First-principles data

Compound & System & Functional & Remark & Result \\
\hline
a-GaZnO (Ga:Zn = 1:5) & Zn atom (neighbours O at 1.94 and 2.13 Å; H at 1.70 Å; nearest metal Zn at 2.43 Å; 1.61 Å from the defect) at an O vacancy with one H 2.4 Å away (charge -1; as H on metal; the missing O was bonded to 4 Zn; the metals nearest to the vacant site are Zn at 1.6 Å, Zn at 1.6 Å, Zn at 1.8 Å, Zn at 2.3 Å and Zn at 3.2 Å) & HSE06 ΔSCF on r2SCAN geometries & not checked against measurements; a learned potential made the glass; the structure isn't a minimum in HSE06; it may ionize in a larger cell; metals trap two of the electrons, and in HSE06 such forms are almost never as stable as charge +1; without the cell's charged background, about 0.2 eV higher per unit of positive charge & Zn 2p binding energy relative to the average for zinc in the defect-free film -0.20 eV \\
a-GaZnO (Ga:Zn = 1:1) & metal with a share of the trapped electrons at interstitial H (charge -1; with two electrons trapped on metals) & HSE06 ΔSCF on r2SCAN geometries & not checked against measurements; a learned potential made the glass; without the cell's charged background, about 0.2 eV higher per unit of positive charge; some sites may ionize in a larger cell; most sites include a lasting rearrangement of the glass & mean Zn 2p binding energy of the 5 sites bound to 2 O minus that of all Zn atoms in the defect-free film 0.24 eV; mean Zn 2p binding energy of the 22 sites bound to 3 O minus that of all Zn atoms in the defect-free film -0.25 eV \\
InGaZnO4 (amorphous, low density, 5.53 g/cm³) & Zn atom (neighbours O at 1.92, 1.92 and 2.06 Å; H at 1.72 Å; nearest metal In at 2.80 Å; 1.72 Å from the defect) at an O vacancy with one H 2.2 Å away (charge -1; as H on metal; the missing O was bonded to 2 In and 1 Ga; the metals nearest to the vacant site are In at 1.4 Å, In at 1.9 Å, Ga at 2.9 Å, Zn at 3.0 Å and Ga at 3.1 Å) & r2SCAN ΔSCF & not checked against measurements; a learned potential made the glass; it may ionize in a larger cell; metals trap two of the electrons, and in HSE06 such forms are almost never as stable as charge +1; without the cell's charged background, about 0.2 eV higher per unit of positive charge & Zn 2p binding energy relative to the average for zinc in the defect-free film -0.28 eV \\
a-GaZnO (Ga:Zn = 1:2) & Zn atom (neighbours O at 1.90, 1.96 and 2.00 Å; H at 1.67 Å; nearest metal Zn at 3.01 Å; 1.67 Å from the defect) at interstitial H (charge -1; as H on metal; nearest metals Zn at 1.7 Å, Zn at 1.8 Å, Zn at 2.7 Å, Zn at 3.0 Å and Zn at 3.3 Å) & LAK ΔSCF on r2SCAN geometries & not checked against measurements; a learned potential made the glass; usually not the lowest form at this charge; includes a lasting rearrangement of the glass; without the cell's charged background, about 0.2 eV higher per unit of positive charge & Zn 2p binding energy relative to the average for zinc in the defect-free film -0.46 eV \\
a-InZnO (In:Zn = 1:1) & Zn atom (neighbours O at 1.99, 2.00 and 2.06 Å; H at 1.66 Å; nearest metal Zn at 2.91 Å; 1.66 Å from the defect) at an O vacancy with one H 2.2 Å away (charge -1; as H on metal; the missing O was bonded to 2 In and 1 Zn; the metals nearest to the vacant site are Zn at 1.7 Å, In at 1.7 Å, In at 1.9 Å, Zn at 3.1 Å and Zn at 3.5 Å) & HSE06 ΔSCF on r2SCAN geometries & not checked against measurements; a learned potential made the glass; it may ionize in a larger cell; metals trap two of the electrons, and in HSE06 such forms are almost never as stable as charge +1; without the cell's charged background, about 0.2 eV higher per unit of positive charge & Zn 2p binding energy relative to the average for zinc in the defect-free film -0.45 eV \\
a-InZnO (In:Zn = 1:3) & Zn atom (neighbours O at 1.96, 1.99 and 2.04 Å; H at 1.67 Å; nearest metal Zn at 2.83 Å; 1.67 Å from the defect) at an O vacancy holding two H (charge 0; as two H on metals; the missing O was bonded to 4 Zn; nearest metals Zn at 1.7 Å, Zn at 2.0 Å, Zn at 2.5 Å, Zn at 3.1 Å and Zn at 3.4 Å) & r2SCAN ΔSCF & not checked against measurements; a learned potential made the glass; includes a lasting rearrangement of the glass & Zn 2p binding energy relative to the average for zinc in the defect-free film 0.46 eV \\